Simulation summary

formula; space group; functional; result
La2Si3O9; C2/m; r2SCAN; "La 5d electron count per atom (filled states) 1.1; occupied La 5d band center relative to the valence band maximum -2.77 eV; La 4f electron count per atom (filled states) 0.2; occupied La 4f band center relative to the valence band maximum -1.73 eV; Si 3p electron count per atom (filled states) 0.9; occupied Si 3p band center relative to the valence band maximum -4.82 eV"
Li₂Pb₂US₆; C2/m, No. 12; r2SCAN+rVV10; "Pb 6s electron count per atom (filled states) 1.9; occupied Pb 6s band center relative to the valence band maximum -6.21 eV; Pb 6p electron count per atom (filled states) 1.5; U 6d electron count per atom (filled states) 2.9; U 5f electron count per atom (filled states) 2.8; occupied U 5f band center relative to the valence band maximum -1.13 eV"
Ti5Ta2Nb4; C2/m; r2SCAN; "Ti 3d electron count per atom (filled states) 2.8; titanium 3d band centre (filled states only, Fermi level at zero) -1.14 eV; Ta 5d electron count per atom (filled states) 4.1; tantalum 5d band centre (filled states only, Fermi level at zero) -1.68 eV; Nb 4d electron count per atom (filled states) 4.4; niobium 4d band centre (filled states only, Fermi level at zero) -1.61 eV"
Y₂Ni₃PtP₄; P4̄m2, No. 115; r2SCAN; "Y 4d electron count per atom (filled states) 2.3; yttrium 4d band centre (filled states only, Fermi level at zero) -3.76 eV; Ni 3d electron count per atom (filled states) 8.8; nickel 3d band centre (filled states only, Fermi level at zero) -2.76 eV; Pt 5d electron count per atom (filled states) 8.7; platinum 5d band centre (filled states only, Fermi level at zero) -4.54 eV"
CaMnF₄; P4/nbm, No. 125; r2SCAN+U; "Mn 3d electron count per atom (filled states) 5.1; occupied Mn 3d band center relative to the valence band maximum -1.22 eV; F 2p electron count per atom (filled states) 5.8; occupied F 2p band center relative to the valence band maximum -3.50 eV"
RbZn₄(BO₃)₃; P2/c, No. 13; r2SCAN; "Rb 4p electron count per atom (filled states) 6.0; occupied Rb 4p band center relative to the valence band maximum -9.09 eV; Zn 3d electron count per atom (filled states) 9.9; occupied Zn 3d band center relative to the valence band maximum -4.40 eV; B 2p electron count per atom (filled states) 1.0; occupied B 2p band center relative to the valence band maximum -4.76 eV"
YSc₂S₃; Immm, No. 71; r2SCAN; "Y 4d electron count per atom (filled states) 2.3; Sc 3d electron count per atom (filled states) 2.0; scandium 3d band centre (filled states only, Fermi level at zero) -3.46 eV; S 3p electron count per atom (filled states) 4.7; sulfur 3p band centre (filled states only, Fermi level at zero) -5.62 eV"
LuAu2; I4/mmm; r2SCAN; "Lu 5d electron count per atom (filled states) 2.4; lutetium 5d band centre (filled states only, Fermi level at zero) -3.23 eV; Lu 4f electron count per atom (filled states) 14; lutetium 4f band centre (filled states only, Fermi level at zero) -5.10 eV; Au 5d electron count per atom (filled states) 9.6; gold 5d band centre (filled states only, Fermi level at zero) -4.93 eV"
La₂IrPdAs₂O₂; P4̄m2, No. 115; r2SCAN; "O 2p electron count per atom (filled states) 4.7; oxygen 2p band centre (filled states only, Fermi level at zero) -4.32 eV"
Sr3Pa2ZrN6; C2/m; r2SCAN; "N 2p electron count per atom (filled states) 4.1; nitrogen 2p band centre (filled states only, Fermi level at zero) -3.69 eV"
C₁₈H₃₆N₈O₈S₂; P1̄, No. 2; r2SCAN+rVV10; "N 2p electron count per atom (filled states) 3.9; occupied N 2p band center relative to the valence band maximum -5.68 eV; S 3p electron count per atom (filled states) 4.4; occupied S 3p band center relative to the valence band maximum -1.17 eV"
NaAg₂IrCl₆; R3̄, No. 148; r2SCAN; "Ag 4d electron count per atom (filled states) 9.9; occupied Ag 4d band center relative to the valence band maximum -1.94 eV; Ir 5d electron count per atom (filled states) 7.4; occupied Ir 5d band center relative to the valence band maximum -2.28 eV; Cl 3p electron count per atom (filled states) 5.5; occupied Cl 3p band center relative to the valence band maximum -3.31 eV"
Sc₁₃Mg₂; P1̄, No. 2; r2SCAN; "Sc 3d electron count per atom (filled states) 1.9; scandium 3d band centre (filled states only, Fermi level at zero) -0.84 eV"
Cd₂OS; Pnma, No. 62; r2SCAN; "Cd 4d electron count per atom (filled states) 9.9; occupied Cd 4d band center relative to the valence band maximum -7.45 eV; O 2p electron count per atom (filled states) 5.3; occupied O 2p band center relative to the valence band maximum -2.42 eV; S 3p electron count per atom (filled states) 5.2; occupied S 3p band center relative to the valence band maximum -2.06 eV"
ordered AgTe₁.₅S₀.₅; Cc, No. 9; r2SCAN+rVV10; "Ag 4d electron count per atom (filled states) 9.8; occupied Ag 4d band center relative to the valence band maximum -4.29 eV; Te 5s electron count per atom (filled states) 1.9; occupied Te 5s band center relative to the valence band maximum -11.75 eV; Te 5p electron count per atom (filled states) 4.1; occupied Te 5p band center relative to the valence band maximum -3.59 eV"
Sc₄NiCu₂Ag; R3̄m, No. 166; r2SCAN; "Sc 3d electron count per atom (filled states) 1.9; scandium 3d band centre (filled states only, Fermi level at zero) -1.88 eV; Ni 3d electron count per atom (filled states) 8.9; nickel 3d band centre (filled states only, Fermi level at zero) -2.05 eV; Cu 3d electron count per atom (filled states) 9.7; copper 3d band centre (filled states only, Fermi level at zero) -3.31 eV"